Within r²SCAN+D3(BJ)-ATM, Mg₂CdZnS₄ (space group Cm) (remark: doubtful: it includes the strain energy of another functional's geometry) is found to have an energy of formation of -1.3 eV/atom.
Within HSE06 hybrid DFT, thortveitite-type Lu₂Si₂O₇ is found to have an energy of formation of -3.4 eV/atom.
Within vdW-DF-cx, CaSnO3 (space group C2/m) (remark: doubtful: it includes the strain energy of another functional's geometry) is found to have an energy of formation of -2.4 eV/atom.
HfTa₃Si₂ (space group Fmm2) was studied in DFT (PBEsol), where its energy of formation equals -0.6 eV/atom.
In₂Ga₂Al₃P₇ (space group R3m) was studied in PET-OMat-S (machine-learned potential), where its energy of formation equals -0.4 eV/atom.
Ba4PbTe5 (space group I4/mmm) was studied in PET-OMat-S (machine-learned potential), where its energy of formation equals -1.5 eV/atom.
chalcopyrite ZnSnAs₂ (space group I4̄2d) was studied in r2SCAN meta-GGA, where its energy of formation equals -0.3 eV/atom. Experiment gives it a formation enthalpy of -58.6 kJ/mol.
CaLaIrIn (space group Amm2) was studied in MS1, where its energy of formation equals -0.5 eV/atom.
GaPSSe₃ (space group P1) was studied in PET-MAD-S 1.6 (machine-learned potential), where its energy of formation equals -0.4 eV/atom.
La₂Au₃Cu (space group Pmm2) was studied in DFT (PBEsol), where its energy of formation equals -0.7 eV/atom.
Within DFT (PBEsol), Ni4AuGa3 (space group P4/mmm) is found to have an energy of formation of -0.3 eV/atom.
Within HSE06 hybrid DFT, Ba₂SrIn (space group P4/mmm) is found to have an energy of formation of -0.3 eV/atom.
VMnGa (space group I4mm) was studied in RPA@r²SCAN (remark: doubtful: it includes the strain energy of another functional's geometry), where its energy of formation equals -0.2 eV/atom.
Within DFT (PBEsol), CsPbSbBr₆ (space group P312) is found to have an energy of formation of -1.1 eV/atom.
Within DFT (PBEsol), Ba₂Zn₂OSe₂F₂ (space group I4/mmm) is found to have an energy of formation of -2.2 eV/atom.
Within rev-vdW-DF2, ordered WS₁.₅Se₀.₅ (space group P3m1) is found to have an energy of formation of -0.9 eV/atom.
Within PBEsol+D3, AlPS₄ (space group P222) (remark: doubtful: it includes the strain energy of another functional's geometry) is found to have an energy of formation of -0.6 eV/atom.
Within r2SCAN meta-GGA, WV₃S₆Te₂ (space group P3m1) (remark: doubtful: it includes the strain energy of another functional's geometry) is found to have an energy of formation of -0.8 eV/atom.
Within SevenNet-0 (machine-learned potential), Mn₃WV₈ (space group P4̄m2) is found to have an energy of formation of 0.1 eV/atom.
Within DFT-LDA, HfZrAg10 (space group I4/mmm) is found to have an energy of formation of 0.0 eV/atom.
K₃RbSn₂As₄ (space group Cm) was studied in r2SCAN meta-GGA, where its energy of formation equals -0.5 eV/atom.
Within DFT (PBEsol), Ca₃AgSn₂ (space group P4/mmm) is found to have an energy of formation of -0.6 eV/atom.
Within mBEEF, VIrO4 (space group Cmmm) is found to have an energy of formation of -1.7 eV/atom.
Ca₄SbTe₂Cl (space group I4/mmm) was studied in mBEEF, where its energy of formation equals -1.7 eV/atom.